Simulation summary

We ran r2SCAN on the (211) facet of IrTcHf2 (space group No. 225) and found that its surface energy is 2.84 J m-2. When Bi2Au2Ca3 (space group No. 65) is calculated with r2SCAN+rVV10, the plasma frequency along the a axis is 3.53 eV, the ωp,b is 3.33 eV, the plasma frequency ωp along c is 6.79 eV and the intraband plasma frequency maximised over crystal directions is 6.79 eV. When Ru2TaY (space group No. 225) is calculated with Eliashberg theory (on r2SCAN's linear response, with PBEsol's spin-orbit correction), the Sommerfeld coefficient γ (r2SCAN, SOC-corrected where applicable) is 1.43 mJ/(mol K²), the anisotropic Migdal–Eliashberg critical temperature Tc (r²SCAN, SOC-corrected where applicable) is 0.0 K, the total EPC strength is 0.096, the Tc (iso. Eliashberg, r2SCAN, incl. any SOC correction) is 0.0 K, the λep⟨(ħω)²⟩ in r²SCAN, including any correction for spin–orbit coupling is 34 meV² and the ω_log is 16.5 meV. When Ni6Co7 (space group No. 166) is calculated with r2SCAN, the formation energy is 0.14 eV/atom. When Mg2BaS3 (space group No. 71) is calculated with r2SCAN+rVV10 (remark: without LO-TO splitting), the highest phonon wavenumber at q = 0 (without LO–TO splitting) is 350 cm-1. When W2V2TaSi10 (space group No. 180) is calculated with r2SCAN, the hyperbolic bandwidth is 0.00 eV, the C* is 3, the lightness L* is 76.7, the redness (a*) is -1, the CIE 1976 colour parameter b* is 3 and the lowest of the three principal plasma energies is 1.46 eV. When BiPr2O2 (space group No. 139) is calculated with r2SCAN, the cell volume per atom is 23.1 Å³ per atom. We ran HSE06 on Hg4MgTe5 (space group No. 119) and found that its phonon mean free path at 50% cumulative lattice thermal conductivity at 300 K (BTE, HSE06) is 47.5 nm and its relative contribution of four-phonon processes to the scattering of heat-carrying modes at 300 K, from the Boltzmann transport equation with HSE06 is 37.4 %. We ran PBEsol on Ca6ZrO8 (space group Fm-3m) (temperature: 300) and found that its κL in the highest-conductivity direction (BTE, PBEsol, 300 K) is 6.69 W/m-K, its average lattice thermal conductivity of the isotopically pure crystal at 300 K (BTE, PBEsol) is 6.75 W/m-K, its PBEsol-BTE ratio of four-phonon to total scattering for heat-transporting modes at T = 300 K is 5.4 %, its MFP above which phonons contribute half of κL at 300 K from the Boltzmann transport equation with PBEsol is 58.4 nm, its a-axis lattice thermal conductivity at 300 K (BTE, PBEsol) is 6.69 W/m-K and its BTE-calculated LTC parallel to the b axis at 300 K using the PBEsol functional is 6.69 W/m-K. When Nb2S (space group No. 129) is calculated with r2SCAN, the formation energy is -0.77 eV/atom. We ran DD-r2SCANH with spin-orbit coupling on La4O4Se2S (space group No. 38) and found that its Eg^dir − Eg (DD-r2SCANH) is 0.00 eV. When MoTi4C4N (space group No. 166) is calculated with r2SCAN+rVV10, from the optical spectrum, the Drude plasma frequency is 4.19 eV.